Calculated properties

vdW-DF-cx predicts that Sm(OH)2F in Pm (remark: 4f moments left out) has a magnetic moment of 0.0 μB/atom. DFT-HSE06 gives orthorhombic CuPS in Pnma a magnetic moment of 0.0 μB/atom. DFT-r2SCAN predicts that monoclinic BaWN$_3$ in P2$_1$/c has a magnetic moment of 0.0 μB/atom. r²SCAN+rVV10 gives hexagonal Cs$_5$Cr$_2$Nb$_3$S$_{10}$ in P$\bar{6}$m2 (remark: the magnetic order is undecided) a magnetic moment of 0.3 μB/atom. r²SCAN+rVV10 gives rhombohedral Tl$_2$Y$_2$SnS$_5$ in R3m a magnetic moment of 0.0 μB/atom. DFT-r2SCAN gives hollandite NaMn$_4$O$_8$ (remark: the magnetic order is undecided) a magnetic moment of 0.1 μB/atom. r²SCAN+rVV10 predicts that triclinic BaPbP$_2$Se$_6$ in P$\bar{1}$ has a magnetic moment of 0.0 μB/atom. DFT-PBE predicts that MoBe3 in R-3m has a magnetic moment of 0.0 μB/atom.